First-principles data

| Formula | Symmetry | System | Theory | Remark | Result |
|---|---|---|---|---|---|
| monoclinic SnNS | P2₁/c | - | r2SCAN + spin-orbit coupling | - | equilibrium electron-hole pair density of the undoped crystal at 900 K 6.8e+15 cm^-3 |
| monoclinic SeS₂ (selenium disulfide) | C2 | - | r2SCAN+rVV10 and r2SCAN | - | electron polaron coupling constant α 0.172; e⁻ polaron binding energy 3.8 meV; electron polaron mass 0.95 mₑ; Fröhlich α (holes) 0.160; E_bind of the hole polaron 3.6 meV; hole-polaron mass m_pol 0.64 mₑ |
| hexagonal Sm₃NiGaS₇ | P6₃ | - | r²SCAN | - | high-frequency edge of the phonon DOS 395 cm⁻¹; frequency of the highest longitudinal optical (LO) mode at the Γ point 395 cm⁻¹; average phonon wavenumber 195 cm⁻¹; T_D derived from the average phonon frequency 375 K; largest phonon band gap 40 cm⁻¹; vibrational zero-point energy 36.3 meV per atom |
| orthorhombic CsTeF₅ (cesium pentafluorotellurate(IV)) | Pnma | conduction-band electrons | HSE06 + spin-orbit coupling | - | Seebeck coefficient (1e+18 cm⁻³ doping, 600 K) -592 uV/K; Seebeck coefficient (1e+19 cm⁻³ doping, 600 K) -395 uV/K; Seebeck coefficient (1e+20 cm⁻³ doping, 600 K) -206 uV/K; Seebeck coefficient (1e+21 cm⁻³ doping, 600 K) -58 uV/K |
| BaZnMnSe3 | Cmcm | - | r2SCAN+rVV10 | - | r.m.s. amplitude of vibration of barium parallel to the a axis at 298 K 0.094 Å; r.m.s. amplitude of vibration of barium parallel to the b axis at 298 K 0.106 Å; r.m.s. amplitude of thermal vibration of Ba along the c-axis at T = 298 K 0.147 Å; r.m.s. amplitude of vibration of zinc parallel to the a axis at 298 K 0.104 Å; r.m.s. amplitude of vibration of zinc parallel to the b axis at 298 K 0.108 Å; r.m.s. amplitude of thermal vibration of Zn along the c-axis at T = 298 K 0.113 Å |
| CrN | P63/mmc | at 300 K | r²SCAN | - | median MFP of heat-carrying phonons 160 nm; median group velocity of heat-carrying phonons 5.0 km/s; median phonon lifetime (heat-carrying modes) 29 ps |
| Mg2P2Se6 | C2/m | - | r2SCAN+rVV10 | - | mean Mg on-site force constant 73 N/m; mean P on-site force constant 308 N/m; mean Se on-site force constant 126 N/m |
| monoclinic Mg₂Pt₃O₈ | C2/m | conduction-band electrons | r2SCAN + spin-orbit coupling | - | Seebeck coefficient (1e+18 cm⁻³ doping, 300 K) -683 uV/K; Seebeck coefficient (1e+19 cm⁻³ doping, 300 K) -485 uV/K; Seebeck coefficient (1e+20 cm⁻³ doping, 300 K) -290 uV/K; Seebeck coefficient (1e+21 cm⁻³ doping, 300 K) -115 uV/K |
| Mg3(BO3)2 | Pnnm | at 300 K | r²SCAN | - | phonon thermal conductivity in the a direction inside one 100 nm grain 9.8 W m-1 K-1; phonon thermal conductivity in the b direction inside one 100 nm grain 9.1 W m-1 K-1; intragranular κ_lat along the c axis (grain size 100 nm) 7.0 W m-1 K-1 |
| orthorhombic KGd₂CuSe₄ | Cmcm | at a temperature of 300 K | r2SCAN+rVV10 | - | lattice thermal conductivity 2.1 W m-1 K-1; isotopically pure lattice thermal conductivity 2.1 W m-1 K-1; lattice thermal conductivity κ_L for 100 nm grains 1.5 W m-1 K-1; phononic thermal diffusivity 1.3 mm²/s; ρc_v 1.56 MJ/(m³ K); heat-capacity-weighted mean anharmonic linewidth relative to frequency (%) 1.9 |
| HoN | Fm-3m | electrons | r2SCAN + spin-orbit coupling | The undoped crystal's own electrons and holes change the coefficient by 10 μV/K or more up to 10¹⁸ per cm³ at 600 K and up to 10¹⁹ at 900 K, and the second set's often at heavier doping and lower temperature too. Those values hang on the gap, and on giving electrons and holes the same relaxation time. r2SCAN usually makes a gap too narrow. In the DFT code and without spin-orbit coupling, HSE06 gives these bands a gap of 0.89 eV | Seebeck coefficient (1e+18 cm⁻³ doping, 600 K) -322 uV/K; Seebeck coefficient (1e+19 cm⁻³ doping, 600 K) -308 uV/K; Seebeck coefficient (1e+20 cm⁻³ doping, 600 K) -138 uV/K |
| Mg4SnGe | R-3m | holes | r2SCAN + spin-orbit coupling | The undoped crystal's own electrons and holes change the coefficient by 10 μV/K or more up to 10¹⁹ per cm³ at 300 K, up to 10¹⁹ at 600 K and up to 10²⁰ at 900 K, and the second set's often at heavier doping and lower temperature too. Those values, of which some even have their sign reversed, hang on the gap, and on giving electrons and holes the same relaxation time. r2SCAN usually makes a gap too narrow. HSE06 gives these bands a gap of 0.13 eV | maximum S²σ/τ at 300 K for abs(S) ≥ 100 μV/K 5.0 ×10¹⁰ W/(m K² s); maximum S²σ/τ at 600 K for abs(S) ≥ 100 μV/K 23 ×10¹⁰ W/(m K² s); maximum S²σ/τ at 900 K for abs(S) ≥ 100 μV/K 46 ×10¹⁰ W/(m K² s) |